formula & system & functional & remark & result \\
\hline
As vacancy close to the interface between Al$_{2}$O$_{3}$ and the cation-terminated (001) surface of In$_{0.5}$Ga$_{0.5}$As & site 4.9 Å inside In$_{0.5}$Ga$_{0.5}$As from interface 1, where the upper (001) face of In$_{0.5}$Ga$_{0.5}$As, terminated by cations, meets Al$_{2}$O$_{3}$, with 2 Ga and 2 In nearest neighbours & HSE06 & one site in one model; one charge is only metastable; includes a wider rearrangement of the stack; not converged with the cell's size; this method missed its lab check & E$_{T}$,vert(+1→0) − E$_{V}$(In$_{0.5}$Ga$_{0.5}$As) 1.31 eV; reorganization energy in the final charge state, q = +1 → 0 0.47 eV; E$_{T}$,vert(0→+1) − E$_{V}$(In$_{0.5}$Ga$_{0.5}$As) 0.36 eV; reorganization energy in the final charge state, q = 0 → +1 0.48 eV; mass-weighted structural difference between the equilibrium geometries in charge states +1 and 0 6.9 amu^½ Å \\
As vacancy near the heterointerface of In$_{0.5}$Ga$_{0.5}$As grown pseudomorphically on InP(001) & d$_{int}$ = 0.8 Å in In$_{0.5}$Ga$_{0.5}$As (interface #1), 1NN shell: 1 Ga, 3 In & HSE06 & one site in one model; one charge is only metastable; this method missed its lab check; includes rebonding & E$_{T}$,vert(0→-1) − E$_{V}$(In$_{0.5}$Ga$_{0.5}$As) 1.11 eV; reorganization energy in the final charge state, q = 0 → -1 0.55 eV; E$_{T}$,vert(-1→0) − E$_{V}$(In$_{0.5}$Ga$_{0.5}$As) 0.07 eV; reorganization energy in the final charge state, q = -1 → 0 0.50 eV; mass-weighted structural difference between the equilibrium geometries in charge states 0 and -1 12.3 amu^½ Å \\